Calculated properties

silicon (100) surface, 2×1 dimer reconstruction, with one hydrogen atom on each dimer atom, reaction Si-H* + RuCpEt(CO)2 → Si-Ru(C5H5)(CO)2* + C2H6 (RuCpEt(CO)2 = dicarbonyl(cyclopentadienyl)(ethyl)ruthenium), 1.18 nm² cell, gas at 10 Pa
functional: transition-state theory on HSE06-D3(BJ)//r2SCAN+rVV10
remark: r2SCAN+rVV10 missed its lab check on sticking probabilities; a lower path may exist; with estimated vibrations
log10 of the net rate per site in s⁻¹ at 150 °C, ignoring competing reactions: -16.9
log10 of the net rate per site in s⁻¹ at 250 °C, ignoring competing reactions: -13.7
log10 of the net rate per site in s⁻¹ at 350 °C, ignoring competing reactions: -11.5
log10 of the net rate per site in s⁻¹ at 450 °C, ignoring competing reactions: -9.9

4H-SiC, ruthenium in an interstitial position (Ru_i), in its lowest form at each charge
functional: DD-r2SCAN
remark: not checked against measurements
lowest principal elastic dipole moment at charge +2 and EF = Ev (positive sign: defect expands the lattice): 6.3 eV
median eigenvalue of Pij for q = +2 and EF = Ev (positive = lattice expansion): 21.6 eV
largest principal elastic dipole component, q = +2, Fermi level referenced to and set at the VBM (positive sign for lattice dilation): 21.6 eV

gaseous InMe3(NCMe), name: (acetonitrile)trimethylindium
functional: ωB97M-V//ωB97X-D3(BJ)
N 2p component of the MO hosting the attached electron after geometry relaxation of the anion: 37 %
C 2p component of the MO hosting the attached electron after geometry relaxation of the anion: 34 %
C 2s component of the MO hosting the attached electron after geometry relaxation of the anion: 12 %
H 1s component of the MO hosting the attached electron after geometry relaxation of the anion: 5 %
excess-electron orbital weight outside the occupied free-atom shells (relaxed anion): 10 %
rms radius of the anion orbital holding the extra electron after geometry relaxation: 1.9 Å

amorphous In-Ga-Zn oxide (In:Ga:Zn = 5:1:6), In atom (bonded to 5 O; 3.84 Å from the defect) at an O vacancy (charge +2; the missing O was bonded to 1 In and 3 Zn; nearest metals Zn at 1.8 Å, Zn at 2.4 Å, Zn at 2.5 Å, Zn at 2.9 Å and In at 3.2 Å)
functional: r2SCAN
remark: such values missed their lab check, which had only other elements; a learned potential made the glass
¹¹⁵In quadrupolar coupling constant C_Q: 263 MHz
ηQ: 0.55

a-TiO2 (4.1 OH/nm²), reaction O-H* + TiCl4 → O-TiCl3* + HCl, 1.46 nm² cell
functional: HSE06-D3(BJ)//r2SCAN+rVV10
remark: not checked against measurements; one patch of a glass that a learned potential made
reaction energy with the products still adsorbed, referenced to the separated reactants: -1.52 eV
reaction energy between isolated reactants and isolated products: -1.06 eV
reaction energy for desorption of the gaseous product: 0.46 eV

saddle point for the gas-phase SiCl(CH3)3 + N2H4 → Si(CH3)3(NHNH2) + HCl protonolysis reaction, singlet path
functional: ωB97X-D3(BJ)
length of the developing hydrogen–chlorine bond: 2.42 Å
MBO(H···Cl) for the bond being formed: 0.04

MgO [Fm-3m], tin incorporated on the magnesium sublattice (Sn_Mg), in the growth that favours it most, with chemical potentials relative to the elements of 0 eV for Sn and -3.1 eV for Mg
functional: r2SCAN with HSE06 band edges
remark: not checked against measurements
energy of formation for net charge +1 with the electron chemical potential at the VBM: -0.36 eV
energy of formation for net charge 0 with the electron chemical potential at the VBM: 4.01 eV

CH3CH* + O* → CH2CH* + OH* on Ru(10-11)
functional: rev-vdW-DF2
remark: this method missed its lab check
barrier height from the separately adsorbed reactants: 1.26 eV

ZB GaAs, nitrogen incorporated on the arsenic sublattice (N_As), neutral, 1e20 defects/cm³
functional: PBEsol (partly with r2SCAN force constants) + T-matrix and Boltzmann transport
remark: the same calculation in r2SCAN missed its lab check
phonon thermal conductivity kph at room temperature for a Casimir length of 20 nm: 5.01 W/m-K
phonon thermal conductivity kph at room temperature for a Casimir length of 100 nm: 10.2 W/m-K
phonon thermal conductivity kph at room temperature for a Casimir length of 1000 nm: 19.0 W/m-K

gas-phase reaction Hf(OMe)3(OEt) → Hf(OMe)2(OEt) + OMe
functional: a collision-limit estimate on ωB97M(2)//PBE0-D3(BJ)
remark: not checked against measurements
log₁₀ of the upper-bound high-pressure-limit rate coefficient in s⁻¹ at 200 °C: -33.7
log₁₀ of the upper-bound high-pressure-limit rate coefficient in s⁻¹ at 300 °C: -24.3
log₁₀ of the upper-bound high-pressure-limit rate coefficient in s⁻¹ at 400 °C: -17.7

adsorbed Al(C2H5)2(acac) on the mixed Al/Rh-terminated RhAl(110) surface, acac: acetylacetonate
functional: optB88-vdW//rev-vdW-DF2
remark: the same calculation in rev-vdW-DF2 missed its lab check
binding energy to the surface (negative if bound): -1.69 eV
ΔEf [Al(s), CH4(g), H2O(g), H2(g) reference]: 4.15 eV

fluorinated wz-ZnO(10-10), 11.9 F nm⁻², reaction Zn* + 2 F* + 2 CH3OH(g) → Zn vacancy + Zn(OCH3)2(g) + 2 HF(g) at a top Zn atom (originally bonded to 4 F and 1 O), 1.34 nm² cell
functional: RPBE//r2SCAN+rVV10
remark: r2SCAN+rVV10 missed its lab check on which materials etch; the surface is metastable, as it has a lower form
ΔE_rxn per atom removed (overall reaction): 2.24 eV

[-111] symmetric tilt Σ13(431) boundary of fcc Au
functional: r2SCAN
remark: this method missed its lab check
GB energy: 0.41 J m-2
area-normalized excess volume: 0.32 Å

vacuum-separated HfO2 (101) slab containing 8 cation planes and constructed from the non-centrosymmetric orthorhombic structure (space group Pca2_1), polar axis c, with 3 H2O taken up on each face and 1 × (H⁺ taken off on the positive face and H⁺ added on the negative face) per 36 Å² cell
functional: PBEsol on r2SCAN+rVV10 geometries
remark: not checked against measurements
specific surface energy (mean of both faces, relative to the crystal and free H2O at 0 K): -0.19 J m-2
total energy referenced to the bulk monoclinic (P21/c) crystal and isolated H2O molecules at T = 0 K: 5.5 meV per cation
energy of the parent bulk crystal relative to the bulk monoclinic (P21/c) phase: 60.0 meV per cation
reaction energy per cell of the bare film taking up H2O (negative when exothermic): -9.822 eV

NbAs [I4_1md], freestanding NW (wire axis ∥ [100], D = 1.02 nm), 16 atoms per repeat, as Nb8As8
functional: PBEsol on rescaled r2SCAN geometries
remark: not checked against measurements; partly reconstructed from the ideal cut
energy ΔE above the bulk crystalline phase (T = 0 K): 0.901 eV/atom
surface excess energy based on nominal area at 0 K: 2.11 J m-2

single Sb atom adsorbed on a suspended 2H-MoTe2 monolayer
functional: rev-vdW-DF2
remark: such values missed their lab check
(0/+1) defect level above the top of the valence band: 0.09 eV
(0/+1) defect level below the bottom of the conduction band: 1.02 eV
absolute (+1/0) transition level (vacuum level = 0): -4.99 eV
(−1/0) defect level above the top of the valence band: 1.01 eV
(−1/0) defect level below the bottom of the conduction band: 0.10 eV
absolute (0/-1) transition level (vacuum level = 0): -4.07 eV